{"compound": "Ga2SbP", "space_group": "I-42d", "method": "r²SCAN", "elastic shear modulus [GPa]": 44.9, "Young's modulus E [GPa]": 110, "ν": 0.23, "ρ [g/cc]": 5.03, "K [GPa]": 68.1, "universal elastic anisotropy (AU)": 0.41}
{"compound": "Mo3V3Ge2", "space_group": "R32", "method": "r²SCAN", "elastic shear modulus [GPa]": 126, "Young's modulus E [GPa]": 320, "ν": 0.27, "ρ [g/cc]": 8.64, "K [GPa]": 229, "universal elastic anisotropy (AU)": 0.09}
{"compound": "Ti4C2SbS", "space_group": "P-6m2", "method": "r²SCAN", "elastic shear modulus [GPa]": 93.3, "Young's modulus E [GPa]": 235, "ν": 0.26, "ρ [g/cc]": 5.60, "K [GPa]": 163, "universal elastic anisotropy (AU)": 0.25}
{"compound": "Ga4Cu3MgCa2", "space_group": "P-4m2", "method": "r²SCAN", "elastic shear modulus [GPa]": 29.6, "Young's modulus E [GPa]": 77.7, "ν": 0.31, "ρ [g/cc]": 5.17, "K [GPa]": 68.9, "universal elastic anisotropy (AU)": 0.52}
{"compound": "Ca4Ni3C3N2", "space_group": "C2/m", "method": "r²SCAN", "elastic shear modulus [GPa]": 37.9, "Young's modulus E [GPa]": 98.8, "ν": 0.30, "ρ [g/cc]": 3.74, "K [GPa]": 82.4, "universal elastic anisotropy (AU)": 2.0}
{"compound": "Al3RhTa2", "space_group": "P63/mmc", "method": "r²SCAN", "elastic shear modulus [GPa]": 116, "Young's modulus E [GPa]": 289, "ν": 0.25, "ρ [g/cc]": 9.93, "K [GPa]": 191, "universal elastic anisotropy (AU)": 0.02}
{"compound": "In3Pd4Hf", "space_group": "I4/mmm", "method": "r²SCAN", "elastic shear modulus [GPa]": 45.9, "Young's modulus E [GPa]": 124, "ν": 0.35, "ρ [g/cc]": 11.2, "K [GPa]": 141, "universal elastic anisotropy (AU)": 1.4}
{"compound": "Ga3NiTi2", "space_group": "Pmm2", "method": "r²SCAN", "elastic shear modulus [GPa]": 76.5, "Young's modulus E [GPa]": 193, "ν": 0.26, "ρ [g/cc]": 6.90, "K [GPa]": 135, "universal elastic anisotropy (AU)": 0.07}
{"compound": "Pt2BaSb", "space_group": "R-3m", "method": "r2SCAN+rVV10", "elastic shear modulus [GPa]": 28.1, "Young's modulus E [GPa]": 75.2, "ν": 0.34, "ρ [g/cc]": 10.7, "K [GPa]": 75.0, "universal elastic anisotropy (AU)": 0.83}
{"compound": "SnNi2Hf2", "space_group": "P42/mnm", "method": "r²SCAN", "elastic shear modulus [GPa]": 77.9, "Young's modulus E [GPa]": 200, "ν": 0.28, "ρ [g/cc]": 11.9, "K [GPa]": 155, "universal elastic anisotropy (AU)": 0.08}
{"compound": "Tutton salt Cs2Mg(SO4)2·6H2O", "method": "r²SCAN", "elastic shear modulus [GPa]": 9.3, "Young's modulus E [GPa]": 25.0, "ν": 0.34, "ρ [g/cc]": 2.70, "K [GPa]": 26.1, "universal elastic anisotropy (AU)": 0.91, "measured": "density 2.676 g/cm³ (293 K)"}
{"compound": "AlIr3Ca2Si4", "space_group": "P-4m2", "method": "r²SCAN", "elastic shear modulus [GPa]": 43.1, "Young's modulus E [GPa]": 117, "ν": 0.36, "ρ [g/cc]": 7.79, "K [GPa]": 140, "universal elastic anisotropy (AU)": 0.46}
{"compound": "Ba2MnGaTe5", "space_group": "Cmc21", "method": "r2SCAN+rVV10", "elastic shear modulus [GPa]": 14.0, "Young's modulus E [GPa]": 36.2, "ν": 0.29, "ρ [g/cc]": 5.63, "K [GPa]": 28.1, "universal elastic anisotropy (AU)": 0.90}
{"compound": "PdY6Si2", "space_group": "P-62m", "method": "r²SCAN", "elastic shear modulus [GPa]": 31.5, "Young's modulus E [GPa]": 81.8, "ν": 0.30, "ρ [g/cc]": 5.02, "K [GPa]": 67.2, "universal elastic anisotropy (AU)": 0.40}
{"compound": "PdRb3F5", "space_group": "P4/mbm", "method": "r²SCAN", "elastic shear modulus [GPa]": 8.8, "Young's modulus E [GPa]": 23.8, "ν": 0.36, "ρ [g/cc]": 4.32, "K [GPa]": 27.4, "universal elastic anisotropy (AU)": 1.6}
{"compound": "Mn2WV6", "space_group": "C2/m", "method": "r²SCAN", "elastic shear modulus [GPa]": 72.4, "Young's modulus E [GPa]": 197, "ν": 0.36, "ρ [g/cc]": 8.63, "K [GPa]": 233, "universal elastic anisotropy (AU)": 0.87}
{"compound": "CrAsO4 (chromium(III) arsenate)", "space_group": "Cmcm", "method": "r2SCAN+U", "elastic shear modulus [GPa]": 69.3, "Young's modulus E [GPa]": 173, "ν": 0.25, "ρ [g/cc]": 4.75, "K [GPa]": 109, "universal elastic anisotropy (AU)": 0.73}
{"compound": "monoclinic barium carbonate", "method": "r²SCAN", "elastic shear modulus [GPa]": 21.0, "Young's modulus E [GPa]": 55.4, "ν": 0.32, "ρ [g/cc]": 4.18, "K [GPa]": 40.8, "universal elastic anisotropy (AU)": 2.7, "measured": "BaCO3 (Pnma): density 4.3 g/cm³ (synthetic); BaCO3 (witherite, Pnma): bulk modulus 50.4 GPa (single crystal, 298 K, high-pressure X-ray diffraction)"}
{"compound": "InPd4Ca2As3", "space_group": "P-4m2", "method": "r²SCAN", "elastic shear modulus [GPa]": 26.0, "Young's modulus E [GPa]": 71.5, "ν": 0.38, "ρ [g/cc]": 7.18, "K [GPa]": 93.3, "universal elastic anisotropy (AU)": 0.21}
{"compound": "Mo2NbTi", "space_group": "Fm-3m", "method": "r²SCAN", "elastic shear modulus [GPa]": 39.0, "Young's modulus E [GPa]": 110, "ν": 0.41, "ρ [g/cc]": 8.54, "K [GPa]": 202, "universal elastic anisotropy (AU)": 1.1}
{"compound": "MnSbS2Br", "space_group": "C2/m", "method": "r2SCAN+rVV10", "elastic shear modulus [GPa]": 26.9, "Young's modulus E [GPa]": 66.6, "ν": 0.24, "ρ [g/cc]": 4.67, "K [GPa]": 40.6, "universal elastic anisotropy (AU)": 0.36}
{"compound": "PdCoSr2N", "space_group": "P4/mmm", "method": "r²SCAN", "elastic shear modulus [GPa]": 36.4, "Young's modulus E [GPa]": 93.3, "ν": 0.28, "ρ [g/cc]": 5.75, "K [GPa]": 68.4, "universal elastic anisotropy (AU)": 1.5}
{"compound": "Bi2Sn2Au3", "space_group": "C2/m", "method": "r2SCAN+rVV10", "elastic shear modulus [GPa]": 21.4, "Young's modulus E [GPa]": 58.2, "ν": 0.36, "ρ [g/cc]": 11.6, "K [GPa]": 69.2, "universal elastic anisotropy (AU)": 0.81}
{"compound": "H2Si2O3 (HSQ)", "space_group": "R-3", "method": "r2SCAN+rVV10", "elastic shear modulus [GPa]": 7.8, "Young's modulus E [GPa]": 19.6, "ν": 0.26, "ρ [g/cc]": 2.09, "K [GPa]": 13.5, "universal elastic anisotropy (AU)": 2.4, "measured": "density 1.88 g/cm³ (293 K)"}